{"compound": "NH4ScAs2O7", "space_group": "P2_1/c", "system": "magnesium substituting for scandium (MgSc), at the chemical potentials of the host's decomposition phases", "method": "r²SCAN with HSE06 band edges", "remark": "further charges may be stable; The perfect crystal gains by a distortion that a defect or a carrier set off in another calculation, so it is probably unstable at 0 K, and these numbers are for the undistorted form", "E_f(q = +1, E_F = E_VBM) [eV]": 2.58, "E_f(q = 0, E_F = E_VBM) [eV]": 2.39, "E_f(q = -1, E_F = E_VBM) [eV]": 4.11}